Calculations on La2Fe3Si5 in Ibam with r²SCAN yield a cell volume per atom of 17 Å^3/atom.